Computed values

| compound | space group | functional | result |
|---|---|---|---|
| rhombohedral Eu2BN2Cl | R-3m | r2SCAN | abs(CQ) for B 3.46 MHz; highest NQR transition frequency for B 1.73 MHz; zz component of the N electric-field-gradient tensor in its principal axis system -0.35 ×10²¹ V/m²; EFG asymmetry parameter η at the N site 0.00; abs(CQ) for N 0.174 MHz; highest NQR transition frequency for N 0.131 MHz |
| tetragonal Ba3SrGa | P42/mnm | r2SCAN | abs(CQ) for Ga 24.6 MHz; highest NQR transition frequency for Ga 12.3 MHz |
| orthorhombic ScTi2Sb | Cmcm | r2SCAN | abs(CQ) for Sb 49.9 MHz; highest NQR transition frequency for Sb 15.0 MHz |
| tetragonal Fr4PoS | P4/mmm | r2SCAN+rVV10 | abs(CQ) for S 0.672 MHz; highest NQR transition frequency for S 0.336 MHz |
| orthorhombic LaPdAu2Zn2 | Cmmm | r2SCAN | abs(CQ) for Pd 150 MHz; highest NQR transition frequency for Pd 44.9 MHz; zz component of the Zn electric-field-gradient tensor in its principal axis system 5.81 ×10²¹ V/m²; EFG asymmetry parameter η at the Zn site 0.16; abs(CQ) for Zn 17.1 MHz; highest NQR transition frequency for Zn 5.12 MHz |
| rhombohedral Co3Al3Si | R-3m | r2SCAN | abs(CQ) for Al 11.6 MHz; highest NQR transition frequency for Al 3.34 MHz; zz component of the Si electric-field-gradient tensor in its principal axis system 3.40 ×10²¹ V/m²; EFG asymmetry parameter η at the Si site 0.00 |
| monoclinic Au6ZnGe2 | C2/m | r2SCAN | abs(CQ) for Ge 24.9 MHz; highest NQR transition frequency for Ge 3.87 MHz |
| tetragonal Ta2NbB2 | P4/mbm | r2SCAN | abs(CQ) for Nb 12.9 MHz; highest NQR transition frequency for Nb 2.16 MHz; zz component of the B electric-field-gradient tensor in its principal axis system -0.24 ×10²¹ V/m²; EFG asymmetry parameter η at the B site 0.20; abs(CQ) for B 0.233 MHz; highest NQR transition frequency for B 0.117 MHz |
| tetragonal Au2Zn2In | P4/mbm | r2SCAN | abs(CQ) for In 74.8 MHz; highest NQR transition frequency for In 12.5 MHz |
| tetragonal LaPt2GaAl | I-4m2 | r2SCAN | abs(CQ) for Ga 5.73 MHz; highest NQR transition frequency for Ga 2.86 MHz; zz component of the Al electric-field-gradient tensor in its principal axis system -0.95 ×10²¹ V/m²; EFG asymmetry parameter η at the Al site 0.00; abs(CQ) for Al 3.38 MHz; highest NQR transition frequency for Al 1.01 MHz |
| Tl2PbGe2S6 | C2/c | r2SCAN+rVV10 | abs(CQ) for Ge 29.4 MHz; highest NQR transition frequency for Ge 4.63 MHz |
| rhombohedral NaBa3NpO6 | R-3c | r2SCAN+U | abs(CQ) for Ba 45.2 MHz; highest NQR transition frequency for Ba 23.1 MHz; zz component of the O electric-field-gradient tensor in its principal axis system 0.74 ×10²¹ V/m²; EFG asymmetry parameter η at the O site 0.54; abs(CQ) for O 0.457 MHz; highest NQR transition frequency for O 0.130 MHz |
| NbNiSi | Pnma | r2SCAN | abs(CQ) for Ni 7.46 MHz; highest NQR transition frequency for Ni 3.73 MHz; zz component of the Si electric-field-gradient tensor in its principal axis system 1.82 ×10²¹ V/m²; EFG asymmetry parameter η at the Si site 0.04 |
| monoclinic BaGa2I8 | C2/m | r2SCAN+rVV10 | abs(CQ) for Ga 8.21 MHz; highest NQR transition frequency for Ga 4.70 MHz |
| triclinic C24H24MnN6O8S2 | P-1 | r2SCAN+rVV10 | abs(CQ) for S 4.42 MHz; highest NQR transition frequency for S 2.36 MHz |
| tetragonal La2Rh4SbAs3 | P-4m2 | r2SCAN | abs(CQ) for Sb 228 MHz; highest NQR transition frequency for Sb 68.5 MHz |